Simulation summary

crystal	system	method	remark	zero-point vibrational energy (ZPVE) correction to the reaction energy [eV]
otherwise adsorbate-free Si(001)-(2×1)	reaction PH2* → PH* + H* (decomposition of an adsorbed fragment; the group's H moves to a surface Si atom that is three or more bonds from its site, and its P atom bonds to a surface Si atom that is bonded to its site) at neighbouring atoms of two dimers in one row (Si-PH2 and Si-H), 2.36 nm² cell	r2SCAN+rVV10	a state with two lone dangling bonds may have a lower, spin-polarized form; the reference surface isn't in its lowest form	0.01